Computed values

1. R3m MoS2(0001) on P63/mmc Al5C3N(0001): r²SCAN+rVV10 with HSE06 band edges VBO (MoS₂ relative to Al₅C₃N) -0.17 eV, CBO (MoS₂ relative to Al₅C₃N) -1.06 eV
2. N in place of Si at the interface of WSi2(110) on Si(001), 1.12×10¹⁴ per cm²: HSE06 (remark: another sort of site lies lower; an idealized interface; the same calculation in r2SCAN failed its lab check) n-type Schottky barrier height 0.97 eV, hole Schottky barrier height 0.18 eV
3. P4/mmm FePt(001) on I-42d MgGeAs2(001): r²SCAN+rVV10 with HSE06 band edges (remark: this method failed a lab check: a barrier's change between two metals on one substrate) n-type Schottky barrier height 1.38 eV, p-type Schottky barrier height 0.13 eV
4. Cu₃Au(110) on HfS₃(001): r²SCAN+rVV10 (remark: this method failed a lab check: work of separation) interfacial work of separation 1.56 J/m²